First-principles data

trigonal GaAgSe2 (P3_221, No. 154) / HSE / calculated least direct gap: 1.65 eV [experimental value: GaAgSe2 (chalcopyrite, I-42d): band gap = 1.8 eV (298 K, direct)]
rhombohedral YH2Cl (R-3m, No. 166) / r2SCAN+D4 / step in the vacuum level across a free layer: 0.00 eV
tetragonal FePrSi (P4/nmm, No. 129) / GGA-PBE / density: 6.36 g/cm³ / energy above competing phases: -45 meV/atom / states at Fermi level: 0.91 per eV per atom
EuBe2P2 (P-3m1) / r²SCAN / largest atomic moment: 6.75 μB / magnetisation: 0.98 T / size of the spin polarisation at Fermi level: 100 % / lead of parallel spins over the best other order: 9 meV per magnetic atom
tetragonal MnRb2Cl5 (P4/mmm, No. 123) / HSE / narrowing of the HSE06 gap on aligning the spins: 1.29 eV / HSE06 gap with parallel spins: 0.96 eV
tetragonal AuNa5I4 (I4/mmm, No. 139) / HSE / calculated band gap: 3.0 eV
CoPtO3 (Fddd) / r2SCAN+U / magnetic moment: 0.0 μB/atom
rhombohedral ThLaS2 (R-3m, No. 166) / r²SCAN / bulk modulus: 102 GPa
wolframite-type TaScO4 (P2/c, No. 13) / HSE / calculated least direct gap: 5.83 eV / density: 6.91 g/cm³ / energy above competing phases: -68 meV/atom
tetragonal Mn3Cu2Te4 (P-42m, No. 111) / r2SCAN+rVV10 / density: 5.80 g/cm³ / energy above competing phases: 54 meV/atom / cohesive energy: 3.52 eV/atom
orthorhombic CsO2 (Immm, No. 71) / r2SCAN+U / calculated least direct gap: 0.75 eV
tetragonal Pd4K3F13 (I4/mmm, No. 139) / r²SCAN / formation energy: -1.9 eV/atom
triclinic Ga3NiS6 (P1, No. 1) / r²SCAN / density: 3.57 g/cm³ / energy above competing phases: 119 meV/atom / cohesive energy: 3.70 eV/atom
La6Al2As7 (R-3) / PET-OMat, Reuss's bound at 300 K (on a structure that the potential relaxed and DFT didn't) / Reuss bulk modulus at 300 K by a learned potential: 65 GPa
orthorhombic TiMnO4 (Cmmm, No. 65) / r2SCAN+rVV10 / density: 4.73 g/cm³ / energy above competing phases: 17 meV/atom / cohesive energy: 6.01 eV/atom
cubic BaKP (F-43m, No. 216) / r²SCAN / volume: 37 Å³/atom
trigonal Ba3P2Se8 (P-3m1, No. 164) / G0W0 with spin-orbit coupling / calculated band gap: 2.1 eV
tetragonal VLaO3 (I4/mcm, No. 140) / r2SCAN+U / largest atomic moment: 1.44 μB / magnetisation: 0.00 T / lead of parallel spins over the best other order: -16 meV per magnetic atom [experimental value: VLaO3 (phase not stated): ordered moment = 1.31 μB (for V, 4.2 K)]
hexagonal RaNaAs (P-62m, No. 189) / r²SCAN / electronic permittivity by r2SCAN: 8.04
KMnAsO4 (R-3) / r²SCAN / volume: 16 Å³/atom
CrPSe3 (P-1) / r2SCAN+rVV10 / magnetic moment: 0.6 μB/atom
monoclinic Sn2Zn3ON4 (Cc, No. 9) / r²SCAN / magnetic moment: 0.0 μB/atom
monoclinic NiCs3SiO5 (P2_1, No. 4) / r2SCAN+U / magnetic moment: 0.0 μB/atom
orthorhombic FeTiP (Pnma, No. 62) / r²SCAN / shear modulus: 124 GPa / Young's modulus: 304 GPa